Calculated properties

Pd<sub>9</sub>Co<sub>19</sub>Fe<sub>2</sub> [P321], well-separated dopants
functional: DFT-r2SCAN
density of states within about 0.4 eV of the Fermi level: 0.833 states/eV per atom
spin polarisation near the Fermi level: -67.76 %
net spin moment of the cell: 44.06 μB
largest spin moment on one atom: 3.229 μB
interaction energy of the pair (negative for attraction): -0.017 eV